{"formula": "the Σ5 (430)/(100)[001] asymmetric tilt grain boundary in fcc Cu", "xc": "r²SCAN", "r_max of interstitial sites (site centre to nearest nucleus) [Å]": 1.98}